DFT results

| compound | space group | system | theory | remark | computed band gap [eV] | observed |
|---|---|---|---|---|---|---|
| CuTbC2 | Amm2 | - | DFT-HSE06 | - | 0.00 | - |
| tin(II) oxide (SnO) | Pmn21 | [100], [001] shear strain component = +6.75% | B3PW91 | - | 2.52 | unstrained SnO (P4/nmm): band gap 0.7 eV (indirect, optical absorption) |
| VBaO2H | P4/mmm | - | DFT-HSE06 | - | 2.36 | - |
| carbon dioxide phase I | - | under 1.5 GPa | HSEsol | - | 8.63 | - |
| Pt2CaAs | I-42d | - | r²SCAN+SOC | - | 0.00 | - |
| C8H6N2O2Se4 | P-1 | constrained to the C8H6N2O2S4 lattice | PBEsol+D3(BJ) | - | 0.51 | - |
| Au5Cr3 | Cmmm | under 6 GPa | PBEsol+DMFT | not the ground state | 0.00 | - |
| silicon(IV) oxide (SiO2) | P21/c | -1.5% (100) biaxial strain | DD-RSH-CAM | - | 10.96 | unstrained SiO2 (phase not stated): band gap 9.0 eV (300 K) |
| C12H14Ru | P212121 | - | HISS | - | 4.41 | - |
| Sc2S2Te | I4/mmm | - | DFT-PBEsol | - | 0.24 | - |
| In2MnZnF6 | Fm-3m | -2% uniaxial strain along [110] | HSEsol | - | 3.57 | - |
| Sc3Sb2Te | P63/mmc | - | DFT-HSE06 | - | 0.00 | - |
| 1T-silicon ditelluride | - | +2.4% [1-100] uniaxial strain | HSE06+D3(BJ) | - | 0.00 | - |
| Ga2NSb | P3m1 | under 5 GPa | TPSS | - | 0.00 | - |
| Al2SnC | R-3m | constrained to the GaAl2C lattice | DFT-PBEsol | - | 0.00 | - |
| NiAg | Pmma | spins alternating (100) planes | DFT-HSE06 | - | 0.00 | - |
| C10H6Cl2N2O4 | P-1 | -1% (001) biaxial strain | r²SCAN+D3(BJ) | - | 1.50 | - |
| C3H6O | P21/c | - | DFT (LDA) | - | 3.27 | - |
| Pt3Ti2 | Cmcm | - | DFT-PBEsol | - | 0.00 | - |
| V2TiMoS8 | Pmm2 | - | HSE06+D3(BJ) | - | 0.00 | - |
| NiCr5Nb6 | Immm | -3.6% strain along [001], no Poisson relaxation | DFT-r2SCAN | - | 0.00 | - |
| ZrPb2O4 | I4/mmm | under 12 GPa | DFT (LDA) | - | 1.73 | - |
| CI3F3Ge | C2/m | constrained to the CI3F3Si lattice | HSEsol | - | 2.55 | - |
| holmium monoselenide (HoSe) | I4/mmm | +3% strain along [100], no Poisson relaxation | GAM | - | 0.00 | - |